With r²SCAN, we obtain for Ta$_2$C/ZnO (10$\bar{1}$0) an interfacial energy of -1.70 J m⁻².